Simulation summary

Within PBE, LiZnC12 in P6/mmm (+1.6% biaxial strain in the (11-20) plane) is found to have a volume of 14 Å³/atom.
Within LDA, ferroelectric orthorhombic HfO2 (remark: doubtful: it includes the strain energy of another functional's geometry) is found to have an energy relative to the P42/nmc structure of -19.16 meV/atom.
ScInO3 in R32 (+3% biaxial strain in the (0001) plane, other dimensions held) was studied in LDA, where its calculated band gap equals 2.4 eV.
Fe3CoNi2 in C2/m was studied in SevenNet-0 (machine-learned potential), where its shear modulus (Hill average) equals 49.47 GPa, its Young's modulus (Hill average) equals 133.3 GPa, its Poisson's ratio (Hill average) equals 0.347, its longitudinal speed of sound in a polycrystal equals 5.018 km/s, its transverse speed of sound in a polycrystal equals 2.428 km/s and its elastic Debye temperature equals 361.6 K.
Within MACE-MPA-0 (machine-learned potential), VOF in Pnma is found to have a volume of 10 Å³/atom.
ordered In0.5Ga0.5P in P3m1 (+1% uniaxial strain along [11-20]) was studied in PET-OMat-S (machine-learned potential), where its energy relative to the unstrained cell equals 0.678 meV/atom and its uniaxial stress, positive in tension equals 0.931 GPa.
CsScF4 in I-4m2 was studied in SevenNet-l3i5 (machine-learned potential), where its volume equals 22 Å³/atom.
Within PBE+D3(BJ), ordered CuGaSe1.5Te0.5 in R3m is found to have a density of 5.828 g/cm³, a mean distance to the nearest neighbour of 2.424 Å, a lattice constant a of 3.872 Å, a lattice constant c of 41.53 Å and a mean distance from the Cu site to its 4 nearest neighbours of 2.405 Å.
cubic CsPbF3 (-1% biaxial strain in the (001) plane) was studied in LDA, where its calculated band gap equals 2.1 eV.
ordered InAs0.5Sb0.5 in P-4m2 (on the lattice of In2PSb) was studied in LDA, where its elastic constant C44 equals 31.90 GPa, its Poisson's ratio (Hill average) equals 0.336, its longitudinal speed of sound in a polycrystal equals 4.025 km/s, its transverse speed of sound in a polycrystal equals 2.001 km/s and its elastic Debye temperature equals 217.4 K.
Within PBEsol, ordered Ba0.5Sr0.5ZrO3 in Imm2 (-1% biaxial strain in the (010) plane) is found to have an energy relative to the unstrained cell of 3.325 meV/atom and a mean in-plane stress, positive in tension of -3.689 GPa.
6H-SiC in P63mc (started as P63mc) was studied in Tersoff (force field), where its shear modulus (Hill average) equals 190.5 GPa, its Young's modulus (Hill average) equals 452.4 GPa, its elastic constant C11 equals 506.4 GPa, its elastic constant C12 equals 122.2 GPa, its elastic constant C13 equals 94.45 GPa and its elastic constant C33 equals 534.4 GPa. When it is measured, the shear modulus is 194 GPa (6H, ceramic, representative of fully dense polycrystal), the Young's modulus is 450 GPa (α (6H)), the C11 is 500 GPa (6H, 70 to 300 K), the C12 is 92 GPa (6H, single crystal, 298 K, mixed polytype specimen, predominantly 6H), the C13 is 52 GPa (6H) and the C33 is 564 GPa (6H, 300 K, ultrasonic resonance).